Computed values

* MgCdZn2O4 (space group Amm2): LDA mh* (harmonic average over directions) 0.452 m0, ΔH_mix relative to MgZnO2 (Cmmm) and CdZnO2 (Cmmm) 14.11 meV/atom
* WMoTe4 (space group Pmma), free-standing 2D crystal, layer number N = 1: rev-vdW-DF2 mh* (harmonic average over directions) 0.547 m0
* Cd5SeTe4 (space group Cm): PW91 mh* (harmonic average over directions) 0.151 m0
* orthorhombic germanium selenide, free-standing 2D crystal, layer number N = 1: PBE (remark: doubtful) mh* (harmonic average over directions) 0.193 m0
* ZnCdHfGeO6 (space group R3): LDA mh* (harmonic average over directions) 2.240 m0
* FeTeS (space group Pmn21): PBE mh* (harmonic average over directions) 0.637 m0
* Y3BiO4SeS (space group Amm2): PBEsol mh* (harmonic average over directions) 1.360 m0, Voigt–Reuss–Hill shear modulus 28.05 GPa, aggregate Young's modulus Y (VRH) 76.17 GPa, highest phonon frequency at q = 0 for the cell used in the calculation 599.6 cm⁻¹, νH 0.358, polycrystalline P-wave velocity 4.460 km s⁻¹
* Al4B4N4As3P (space group P-6m2): mBJ (remark: doubtful: the gap is so narrow that the bands may be inverted) mh* (harmonic average over directions) 0.199 m0
* La2ScAlO6 (space group R-3): PBEsol (remark: doubtful) mh* (harmonic average over directions) 0.999 m0
* 2H-CdI2 (space group P-3m1): PBE+D3(BJ) mh* (harmonic average over directions) 0.675 m0
* AlInO3 (space group R3c): RPBE mh* (harmonic average over directions) 2.648 m0
* YTaO4 (space group P21): LDA mh* (harmonic average over directions) 1.808 m0
* Ba3SrSi4N8 (space group Cm): revPBE+D3(BJ) mh* (harmonic average over directions) 0.808 m0
* MgZn3O4 (space group Cmc21): PBEsol mh* (harmonic average over directions) 0.725 m0
* Na3LiNb4N8 (space group R-3m): PBEsol (remark: doubtful) mh* (harmonic average over directions) 0.312 m0
* ZnCdTiSnO6 (space group R3): mBJ mh* (harmonic average over directions) 1.661 m0